With HSE06, we obtain for a chlorine-site vacancy in LaCN₂Cl (space group P2₁/m) a (0/+) charge transition level above the VBM of 3.82 eV, a (0/+) charge transition level below the CBM of 0.84 eV, a (-/0) charge transition level above the VBM of 4.34 eV and a (-/0) charge transition level below the CBM of 0.32 eV.
With r2SCAN with HSE06 band edges, we obtain for interstitial Li in LiTbSe2 (space group R-3m) (remark: 4f levels left out) a (0/+) charge transition level above the VBM of 2.29 eV and a (0/+) charge transition level below the CBM of 0.02 eV.
Calculations on a complex of a phosphorus-site vacancy and a substitutional cadmium impurity at the indium site in InP (indium(III) phosphide) with HSE06 yield a (0/2+) charge transition level above the VBM of 0.52 eV and a (0/2+) charge transition level below the CBM of 0.83 eV.
With r2SCAN with HSE06 band edges, we obtain for a substitutional europium impurity at the cadmium site in GaCdPS (space group R3m) a (0/+) charge transition level above the VBM of 0.55 eV and a (0/+) charge transition level below the CBM of 1.58 eV.
With PBE0, we obtain for a complex of a substitutional yttrium impurity at the aluminum site and a substitutional carbon impurity at the aluminum site in alpha-aluminium oxide (remark: C_Al–Y_Al(-3) can rearrange into a lower defect; C_Al–Y_Al(-3) is lower with its parts further apart; C_Al–Y_Al(-3) has rearranged away from the named sites; C_Al–Y_Al(-4) has rearranged away from the named sites; the host may rearrange around C_Al–Y_Al(-4)) a (4-/3-) charge transition level above the VBM of 6.61 eV.
With r2SCAN with HSE06 band edges, we obtain for a lanthanum-on-silver antisite in AgLaOTe (space group P4/nmm) a (2-/-) charge transition level above the VBM of 1.71 eV, a (2-/-) charge transition level below the CBM of 0.69 eV, a (3-/2-) charge transition level above the VBM of 2.07 eV, a (3-/2-) charge transition level below the CBM of 0.33 eV, a (4-/3-) charge transition level above the VBM of 2.17 eV and a (4-/3-) charge transition level below the CBM of 0.23 eV.
With HSE06, we obtain for a substitutional barium impurity at the silicon site in alpha-trisilicon tetranitride (Wyckoff site 6c, atomic coordinates 0.08, 0.51, 0) a (-/0) charge transition level above the VBM of 2.81 eV, a (-/0) charge transition level below the CBM of 3.32 eV, a (2-/-) charge transition level above the VBM of 2.85 eV and a (2-/-) charge transition level below the CBM of 3.28 eV.
Calculations on a barium self-interstitial in AgBaP₃O₉ (space group P2₁2₁2₁) with r2SCAN with HSE06 band edges (remark: further charges may be stable) yield a (+/2+) charge transition level above the VBM of 3.20 eV, a (+/2+) charge transition level below the CBM of 1.93 eV, a (0/+) charge transition level above the VBM of 3.53 eV and a (0/+) charge transition level below the CBM of 1.60 eV.
With HSE06, we obtain for an antimony-on-silver antisite in Ag₃SbSe₄ (space group Pmn2₁) (remark: further charges may be stable; From another starting structure this defect rearranged the whole cell, so a lower form exists, its energies are upper limits, and its levels may be wrong) a (+/2+) charge transition level above the VBM of 0.82 eV, a (+/2+) charge transition level below the CBM of 0.06 eV, a (0/+) charge transition level above the VBM of 0.86 eV and a (0/+) charge transition level below the CBM of 0.01 eV.
With PBE0, we obtain for a complex of a substitutional silicon impurity at the zirconium site and a substitutional nitrogen impurity at the oxygen site in monoclinic zirconium oxide (space group P2₁/c) a (2+/3+) charge transition level above the VBM of 2.52 eV and a (-/2+) charge transition level above the VBM of 2.64 eV.
Calculations on an oxygen-site vacancy in Al₆Sr₂O₁₁ (space group Pnnm) (Wyck. 8h, x/a = 0.15, y/b = 0.95, z/c = 0.16) with r2SCAN with HSE06 band edges (remark: further charges may be stable) yield a (+/2+) charge transition level above the VBM of 3.15 eV, a (+/2+) charge transition level below the CBM of 2.79 eV, a (0/+) charge transition level above the VBM of 3.71 eV and a (0/+) charge transition level below the CBM of 2.23 eV.
With HSE06, we obtain for a substitutional aluminum impurity at the tin site in rutile stannic oxide a (0/+) charge transition level above the VBM of 0.28 eV, a (0/+) charge transition level below the CBM of 2.57 eV, a (-/0) charge transition level above the VBM of 0.75 eV and a (-/0) charge transition level below the CBM of 2.09 eV.
Calculations on a niobium self-interstitial in monoclinic aluminium niobate (space group C2/m) with HSE06 yield a (4+/5+) charge transition level above the VBM of 1.77 eV, a (4+/5+) charge transition level below the CBM of 2.90 eV, a (3+/4+) charge transition level above the VBM of 2.06 eV, a (3+/4+) charge transition level below the CBM of 2.61 eV, a (2+/3+) charge transition level above the VBM of 2.78 eV and a (2+/3+) charge transition level below the CBM of 1.89 eV.
Calculations on a hafnium-on-silver antisite in HfAgCsTe₃ (space group P2₁/m) with r2SCAN+rVV10 with HSE06 band edges yield a (+/2+) charge transition level above the VBM of 0.17 eV, a (+/2+) charge transition level below the CBM of 0.60 eV, a (0/+) charge transition level above the VBM of 0.68 eV and a (0/+) charge transition level below the CBM of 0.09 eV.
With HSE06, we obtain for Tb on Ag's site in AgMg2InSe4 (space group Cm) (remark: further charges may be stable; 4f levels left out) a (+/2+) charge transition level above the VBM of 1.05 eV, a (+/2+) charge transition level below the CBM of 0.11 eV, a (0/+) charge transition level above the VBM of 1.13 eV and a (0/+) charge transition level below the CBM of 0.03 eV.
Calculations on an interstitial hydrogen atom in LiSi₂N₃ (space group Cmc2₁) with r2SCAN with HSE06 band edges yield a (-/+) charge transition level above the VBM of 3.85 eV and a (-/+) charge transition level below the CBM of 2.65 eV.